When an O atom (in C2H8GaHfO3; bonded to Ga and Hf; accepting an H bond from O) of the adsorbed product of the step Hf-O-H* + GaMe3 → Hf-O-GaMe2* + CH4 (earlier: HfCl4 binds at O-H and loses Cl as HCl, then H2O replaces the grafted group's Cl with OH, releasing HCl (three times)) on α-cristobalite SiO2(101) with 4.9 single silanols per nm² (coverage 0.61 per nm²) is calculated with HSE06 ΔSCF on r2SCAN+rVV10 geometries (remark: its lab check passed, but had no case like this; the product may have lower forms), the O 1s XPS binding energy referred to the vacuum level of the surface before adsorption and calibrated to a single measured peak is 535.72 eV and the O 1s chemical shift referenced to the substrate's own O 1s line is -2.23 eV.
When a surface O atom (bonded to 2 H and Hf; donating an H bond to Cl, donating an H bond to O; 0.1 Å below the adsorbate-free surface's top heavy atom) beside intact adsorbed ZrCl4 on OH-terminated amorphous HfO₂ (6.7 OH nm⁻²) (at a coverage of 0.84/nm²) is calculated with HSE06 ΔSCF on r2SCAN+rVV10 geometries (remark: its lab check passed, but had no case like this; one small patch, and a learned potential made the glass; a bond of the surface opens), the O 1s XPS binding energy referred to the vacuum level of the surface before adsorption and calibrated to a single measured peak is 538.22 eV and the O 1s chemical shift referenced to the substrate's own O 1s line is 3.87 eV.
When a surface O atom (bonded to 2 Al, and to Ti of the adsorbate; 1.8 Å below the adsorbate-free surface's top heavy atom) beside intact adsorbed TiBr4 on OH-terminated amorphous Al₂O₃ (7.2 OH nm⁻²) (at a coverage of 0.90/nm²) is calculated with r2SCAN ΔSCF on r2SCAN+rVV10 geometries (remark: its lab check passed, but had no case like this; one small patch, and a learned potential made the glass; the surface is metastable, as it has a lower form; partly dissociated, with a bond stretched by over 18%; a bond of the surface opens), the O 1s XPS binding energy referred to the vacuum level of the surface before adsorption and calibrated to a single measured peak is 535.52 eV, the O 1s chemical shift referenced to the substrate's own O 1s line is -0.51 eV, the initial-state term of ΔEB(O 1s) relative to the substrate line is 0.24 eV and the final-state (screening) contribution to the O 1s binding energy shift from the substrate line is -0.75 eV.